* Ca₂Ga₅Ni₃ (space group Ibam): r2SCAN meta-GGA Drude plasma frequency 3.22 eV, root mean square (RMS) electron velocity on the Fermi surface 3.86 ×10⁵ m/s, interconnect figure of merit ρλ 19.7 ×10⁻¹⁶ Ω m², lowest Drude plasma frequency 2.94 eV, max. plasma freq. 3.66 eV, resistivity × MFP along the best axis 16.2 ×10⁻¹⁶ Ω m²
* Co₂Ge₂Zn (space group Pmma): r2SCAN meta-GGA Drude plasma frequency 3.20 eV, root mean square (RMS) electron velocity on the Fermi surface 4.02 ×10⁵ m/s, interconnect figure of merit ρλ 20.7 ×10⁻¹⁶ Ω m², lowest Drude plasma frequency 2.65 eV, max. plasma freq. 4.03 eV, resistivity × MFP along the best axis 14.5 ×10⁻¹⁶ Ω m²
* AuNi₄Tb (space group F4̄3m): r2SCAN meta-GGA Drude plasma frequency 3.14 eV, root mean square (RMS) electron velocity on the Fermi surface 2.43 ×10⁵ m/s, interconnect figure of merit ρλ 15.4 ×10⁻¹⁶ Ω m², spin polarization of the current -8 %
* Y3CoZn (space group P-1): r2SCAN meta-GGA Drude plasma frequency 1.93 eV, root mean square (RMS) electron velocity on the Fermi surface 2.26 ×10⁵ m/s, interconnect figure of merit ρλ 31.8 ×10⁻¹⁶ Ω m², lowest Drude plasma frequency 1.25 eV, max. plasma freq. 2.47 eV, resistivity × MFP along the best axis 19.9 ×10⁻¹⁶ Ω m²
* Ag₃Cr₂Se₆Ti (space group C2/m): r2SCAN meta-GGA Drude plasma frequency 0.26 eV, root mean square (RMS) electron velocity on the Fermi surface 1.37 ×10⁵ m/s, lowest Drude plasma frequency 0.24 eV, max. plasma freq. 0.28 eV, resistivity × MFP along the best axis 984 ×10⁻¹⁶ Ω m², spin polarization of the current -100 %
* In₂LaMg₆ (space group P4/mmm): r2SCAN meta-GGA Drude plasma frequency 4.54 eV, root mean square (RMS) electron velocity on the Fermi surface 7.43 ×10⁵ m/s, interconnect figure of merit ρλ 19.0 ×10⁻¹⁶ Ω m², lowest Drude plasma frequency 4.54 eV, max. plasma freq. 4.55 eV, resistivity × MFP along the best axis 18.8 ×10⁻¹⁶ Ω m²
* AsBiC₂Sc₄ (space group P6̄m2): r2SCAN meta-GGA Drude plasma frequency 4.59 eV, root mean square (RMS) electron velocity on the Fermi surface 7.63 ×10⁵ m/s, interconnect figure of merit ρλ 19.9 ×10⁻¹⁶ Ω m², lowest Drude plasma frequency 0.15 eV, max. plasma freq. 5.63 eV, resistivity × MFP along the best axis 13.3 ×10⁻¹⁶ Ω m²
* Au₂PdTa (space group P2₁/m): r2SCAN meta-GGA Drude plasma frequency 2.94 eV, root mean square (RMS) electron velocity on the Fermi surface 3.64 ×10⁵ m/s, interconnect figure of merit ρλ 23.1 ×10⁻¹⁶ Ω m², lowest Drude plasma frequency 2.68 eV, max. plasma freq. 3.17 eV, resistivity × MFP along the best axis 19.2 ×10⁻¹⁶ Ω m²
* Mg₃MnNi₂ (space group Fd3̄m): r2SCAN meta-GGA Drude plasma frequency 3.86 eV, root mean square (RMS) electron velocity on the Fermi surface 3.87 ×10⁵ m/s, interconnect figure of merit ρλ 16.3 ×10⁻¹⁶ Ω m², spin polarization of the current 73 %
* BaMg₂Sn₄ (space group Immm): r2SCAN meta-GGA Drude plasma frequency 3.77 eV, root mean square (RMS) electron velocity on the Fermi surface 7.93 ×10⁵ m/s, interconnect figure of merit ρλ 28.4 ×10⁻¹⁶ Ω m², lowest Drude plasma frequency 3.06 eV, max. plasma freq. 4.43 eV, resistivity × MFP along the best axis 21.5 ×10⁻¹⁶ Ω m²
* HfSiTa (space group I4/mmm): r2SCAN meta-GGA Drude plasma frequency 4.38 eV, root mean square (RMS) electron velocity on the Fermi surface 5.79 ×10⁵ m/s, interconnect figure of merit ρλ 16.2 ×10⁻¹⁶ Ω m², lowest Drude plasma frequency 3.73 eV, max. plasma freq. 4.67 eV, resistivity × MFP along the best axis 15.0 ×10⁻¹⁶ Ω m²
* AuCu₆Pt (space group P4/mmm): r2SCAN meta-GGA Drude plasma frequency 6.29 eV, root mean square (RMS) electron velocity on the Fermi surface 9.19 ×10⁵ m/s, interconnect figure of merit ρλ 11.9 ×10⁻¹⁶ Ω m², lowest Drude plasma frequency 6.23 eV, max. plasma freq. 6.32 eV, resistivity × MFP along the best axis 11.8 ×10⁻¹⁶ Ω m²